* inverse spinel magnesium gallate [#74]: r2SCAN+U four-phonon contribution to the total scattering rate of heat-carrying phonons at 300 K (BTE, r2SCAN+U) 3.1 %, fraction of bulk lattice thermal conductivity retained at a grain size of 50 nm (300 K, r2SCAN+U) 31 %
* In8Pd6Li (0001) [#148]: r2SCAN meta-GGA workfunction 4.22 eV
* Ca6HfS8 [Fm-3m]: r2SCAN meta-GGA lattice contribution to the thermal conductivity along a at 300 K (Boltzmann transport, r2SCAN functional) 5.46 W m⁻¹ K⁻¹, lattice thermal conductivity along the b axis at 300 K (BTE, r2SCAN) 5.46 W m⁻¹ K⁻¹, lattice thermal conductivity along the c axis at 300 K (BTE, r2SCAN) 5.46 W m⁻¹ K⁻¹, phonon mean free path at 50% cumulative lattice thermal conductivity at 300 K (BTE, r2SCAN) 26.6 nm, κL (avg., isotopically pure, 300 K, r2SCAN-BTE) 5.56 W m⁻¹ K⁻¹, four-phonon contribution to the total scattering rate of heat-carrying phonons at 300 K (BTE, r2SCAN) 6.3 %
* Zn2SiO4 [I-42d]: r2SCAN meta-GGA calculated density 4.66 g/cc, formation energy with respect to competing phases 15 meV atom⁻¹, crystal binding energy relative to isolated atoms 4.93 eV/atom [measured: Zn2SiO4 (willemite, R-3): density 3.9 g/cm³]
* InScTe2 [#166]: Boltzmann equation in r2SCAN+rVV10 fractional contribution of intermode tunnelling to κph at T = 300 K from the phonon Boltzmann equation in r2SCAN 6.26 %, average frequency-normalised phonon linewidth at 300 K (Boltzmann transport, r2SCAN) 3.60 %
* Mg3WO6 [R-3], temperature: 300, mass of: Mg, mass: 54.9: Boltzmann equation in r2SCAN+U, with Mg's mass set to 54.9 coherence fraction κC/κL at 300 K (r2SCAN+U, BTE, one element's mass changed) 20.74 %, ratio of four-phonon to total scattering for heat-transporting modes at T = 300 K in an r2SCAN+U BTE calculation with the mass of one atomic species altered 7.5 %, κ-weighted median phonon MFP at 300 K with mass substitution on one element (Boltzmann transport, r2SCAN with Hubbard U) 27.6 nm, r²SCAN+U phonon BTE thermal conductivity in the a direction at 300 K with a modified mass for one atomic species 3.31 W m⁻¹ K⁻¹, b-axis κL at 300 K (r2SCAN+U, phonon BTE, one element's mass altered) 3.31 W m⁻¹ K⁻¹, κph ∥ c (300 K, phonon BTE, r2SCAN+U, mass of one atomic species changed) 2.92 W m⁻¹ K⁻¹
* Nb4Ra5O15 [#164]: HSE06 hybrid DFT calculated minimum direct band gap 4.16 eV, calculated band gap with SOC 4.06 eV
* gadolinium vanadate [#88], temperature: 300, mass of: V, mass: 92.9: Boltzmann equation in r2SCAN, with V's mass set to 92.9 mean relative phonon linewidth at 300 K (BTE, r2SCAN, one element's mass changed) 1.66 %, share of κ_lat due to interband phonon tunnelling at 300 K (r2SCAN, Boltzmann equation, mass substitution on one element) 4.68 %, four-phonon scattering fraction for heat-carrying modes at 300 K from the Boltzmann transport equation with r2SCAN and an altered atomic mass for one element 3.0 %, κ-weighted median phonon MFP at 300 K with mass substitution on one element (Boltzmann transport, r2SCAN meta-GGA) 31.0 nm